Calculated properties

Compound & Space group & Functional & Remark & Highest optical phonon frequency at Γ [1/cm] \\
\hline
ScPdCuZn & F-43m, #216 & HSE06 & without LO-TO splitting & 237 \\